Simulation summary

The reaction [C8H17O3P]H* + HfCp(NMe2)3 → [C8H17O3P]Hf(C5H5)(NMe2)2* + HNMe2 (HfCp(NMe2)3 = (cyclopentadienyl)tris(dimethylamido)hafnium) at a full inhibitor layer of octylphosphonic acid (bound by OctPO3H2 → PC8H18O3* + ½ H2; 5.4 per nm²) on bare Cu(111) (1.48 nm² cell, gas at 10 Pa) was studied in transition-state theory on optB88-vdW//r2SCAN+rVV10 (remark: not checked against measurements; from a constrained structure, not a true saddle; the final products' energy is unknown; with estimated vibrations), where its log10 of the site-normalized net reaction rate in s⁻¹ at 150 °C, with competing channels neglected equals -127.0, its log10 of the site-normalized net reaction rate in s⁻¹ at 250 °C, with competing channels neglected equals -103.2 and its log10 of the site-normalized net reaction rate in s⁻¹ at 350 °C, with competing channels neglected equals -87.0.
Within r2SCAN+rVV10, the reaction C6H15Si* + H2O → C6H16OSi + H* at a full inhibitor layer of butyl(dimethylamino)dimethylsilane (bound by SiMe2(nBu)(NMe2) + H* → SiC6H15* + C2H7N; 2.5 per nm²) on a-HfO2 slab with 6.7 surface OH per nm² (1.19 nm² cell) (remark: this method missed its lab check on layers' densities and losses; one patch of a glass that a learned potential made) is found to have a reaction energy from the separated reactants to the adsorbed products of -0.20 eV.
Within transition-state theory on r2SCAN+rVV10, the reaction F* + Hf(NEtMe)4 → NEtMe* + HfF(NEtMe)3 (Hf(NEtMe)4 = tetrakis(ethylmethylamido)hafnium) on Al2O3 (amorphous, 7.2 surface F per nm²) (2.22 nm² cell, gas at 10 Pa) (remark: this method missed its lab check on sticking probabilities; a lower path may exist; includes a rearrangement of the surface; one patch of a glass that a learned potential made; the saddle may be that of another motion; the slab has a lower form; with estimated vibrations) is found to have a log10 of the site-normalized net reaction rate in s⁻¹ at 150 °C, with competing channels neglected of -19.7, a log10 of the site-normalized net reaction rate in s⁻¹ at 250 °C, with competing channels neglected of -13.5, a log10 of the site-normalized net reaction rate in s⁻¹ at 350 °C, with competing channels neglected of -9.3 and a log10 of the site-normalized net reaction rate in s⁻¹ at 450 °C, with competing channels neglected of -6.6.
Tricarbonyl(cycloheptatriene)molybdenum adsorbed on a full inhibitor layer of 3-hexyne (bound by hexyne → C6H9* + ½ H2; 3.4 per nm²), less one molecule per cell, on bare W(110) (1.48 nm² cell) was studied in transition-state theory on optB88-vdW//r2SCAN+rVV10 (remark: not checked against measurements; it binds more strongly between the inhibitors; with estimated vibrations), where its log10 k_des (k_des in s⁻¹) for desorption of the intact molecule at 150 °C equals 8.4, its log10 k_des (k_des in s⁻¹) for desorption of the intact molecule at 250 °C equals 11.0 and its log10 k_des (k_des in s⁻¹) for desorption of the intact molecule at 350 °C equals 12.7.
Bis(ethylcyclopentadienyl)ruthenium adsorbed on a full inhibitor layer of imidazole (bound by imidazole → C3H3N2* + ½ H2; 3.9 per nm²), less one molecule per cell, on clean TiN(100) (1.78 nm² cell) was studied in transition-state theory on r2SCAN+rVV10 (remark: not checked against measurements; the inhibitors move aside, over an unknown barrier; with estimated vibrations), where its Arrhenius activation energy for molecular desorption (250 °C) equals 1.48 eV, its log10 of the pre-exponential factor for molecular desorption in s⁻¹ at 250 °C equals 17.8, its log10 k_des (k_des in s⁻¹) for desorption of the intact molecule at 150 °C equals 0.2, its log10 k_des (k_des in s⁻¹) for desorption of the intact molecule at 250 °C equals 3.6 and its log10 k_des (k_des in s⁻¹) for desorption of the intact molecule at 350 °C equals 5.8.
Within r2SCAN+rVV10, dicarbonyl(cyclopentadienyl)cobalt adsorbed on a full inhibitor layer of acetic acid (bound by AcOH + OH* → C2H3O2* + H2O; 3.4 per nm²), less one molecule per cell, on a-SiO2 slab with 4.1 surface OH per nm² (1.45 nm² cell) (remark: one patch of a glass that a learned potential made; the slab has a lower form) is found to have a smallest separation between an Co atom of the molecule and an H atom of an inhibitor of 2.76 angstrom, a z-position of the precursor Co relative to the top heavy atom of the undisturbed layer of 0.2 angstrom and a net QTAIM (Bader) charge of the adsorbed species of 0.02 e.
Within transition-state theory on rev-vdW-DF2//r2SCAN+rVV10, the reaction Co(C5H5)* + H2 → CoH* + CpH on amorphous Si3N4 with 4.3 NH2 and 4.3 NH per nm², carrying the product of N-H* + CoCp2 → N-Co(C5H5)* + CpH (1.16 nm² cell, gas at 10 Pa) (remark: not checked against measurements; a bond of the adsorbed molecule is much longer than in the gas; includes a rearrangement of the surface; its edge-sharing tetrahedra may be unusually reactive; one patch of a glass that a learned potential made; the precursor's own reaction is doubtful; the reference surface relaxed to a lower form; the slab has a lower form) is found to have a log10 of the site-normalized net reaction rate in s⁻¹ at 150 °C, with competing channels neglected of -10.8, a log10 of the site-normalized net reaction rate in s⁻¹ at 250 °C, with competing channels neglected of -7.3, a log10 of the site-normalized net reaction rate in s⁻¹ at 350 °C, with competing channels neglected of -5.1 and a log10 of the site-normalized net reaction rate in s⁻¹ at 450 °C, with competing channels neglected of -3.4.
MoO2Cl2 adsorbed on a full inhibitor layer of aniline (bound by aniline → C6H6N* + ½ H2; 3.3 per nm²), less one molecule per cell, on clean (10-10) facet of Ru (0.92 nm² cell) was studied in transition-state theory on r2SCAN+rVV10 (remark: not checked against measurements; r2SCAN+rVV10's magnetism here may be an artefact; with estimated vibrations), where its Arrhenius activation energy for molecular desorption (400 °C) equals 2.45 eV, its log10 of the pre-exponential factor for molecular desorption in s⁻¹ at 400 °C equals 17.4, its log10 k_des (k_des in s⁻¹) for desorption of the intact molecule at 250 °C equals -6.2, its log10 k_des (k_des in s⁻¹) for desorption of the intact molecule at 400 °C equals -0.9 and its log10 k_des (k_des in s⁻¹) for desorption of the intact molecule at 550 °C equals 2.4.